First-principles data

r2SCAN gives BC₂N (space group R3m) a shear modulus of elasticity of 462 GPa and an elastic modulus (E) of 1006 GPa. When BC2N (cubic (c-BC2N)) is measured, the shear modulus is 238 GPa (polycrystal, nanostructure, nanocrystalline, Brillouin scattering). r²SCAN+rVV10 gives Al₃F₁₂MgNO (space group Pmm2) a shear modulus of elasticity of 58 GPa and an elastic modulus (E) of 147 GPa. r2SCAN predicts that trigonal O₈W₂Zr has a shear modulus of elasticity of 16 GPa and an elastic modulus (E) of 39 GPa. r2SCAN gives Al₂Li₂O₉Sb₂ (space group P-3c1) (nonmagnetic calculation) a shear modulus of elasticity of 103 GPa and an elastic modulus (E) of 260 GPa. r2SCAN gives GeSn₂Te₃ (space group Pnma) a shear modulus of elasticity of 12 GPa and an elastic modulus (E) of 30 GPa. r²SCAN+rVV10 predicts that Sb₂Te (space group P-3m1) has a shear modulus of elasticity of 14 GPa and an elastic modulus (E) of 40 GPa. r2SCAN gives Ru₄ScZr₃ (space group Im-3m) a shear modulus of elasticity of 89 GPa and an elastic modulus (E) of 231 GPa. r2SCAN predicts that Cu₂S₄Sn (space group R-3m) has a shear modulus of elasticity of 32 GPa and an elastic modulus (E) of 84 GPa.